Computed values

- SnHgRb2Se4(100) (I-42m): DFT-r2SCAN surface energy 0.22 J/m2
- TiFe2O5(023) (Cmc21): DFT-r2SCAN surface energy 0.88 J/m2
- Bi2GaIn(102) (P-4m2): r2SCAN+rVV10 surface energy 0.44 J/m2
- GaZr3C2(0001) (P63/mmc): DFT-r2SCAN surface energy 1.92 J/m2
- Cu13Ni3(012) (Amm2), NSP calculation: DFT-r2SCAN surface energy 1.81 J/m2
- Hf5ZrN5 (C2/m), (010) surface: DFT-r2SCAN surface energy 1.68 J/m2
- Pt2Si(10-11) (P-62m): DFT-r2SCAN surface energy 1.58 J/m2
- AlGdO3 perovskite(120) (Pnma): DFT-r2SCAN surface energy 1.73 J/m2
- AlNiTa(100) (Amm2): DFT-r2SCAN surface energy 2.30 J/m2
- GaMn3Cr2(001) (P4/mmm): DFT-r2SCAN surface energy 1.43 J/m2
- InZnAsSe(010) (Pmn21): DFT-r2SCAN surface energy 0.38 J/m2
- Hf3CN2(010) (Immm): DFT-r2SCAN surface energy 1.79 J/m2
- LiGaO2 (Pna21), (100) surface: DFT-r2SCAN surface energy 1.49 J/m2
- Pt8Si2B (C2/m), (20-1) surface: DFT-r2SCAN surface energy 1.75 J/m2
- Zr2Ni2Cu (Immm), (013) surface, no spin: DFT-r2SCAN surface energy 2.00 J/m2
- ScInTe3 (Cmc21), (010) surface: r2SCAN+rVV10 surface energy 0.13 J/m2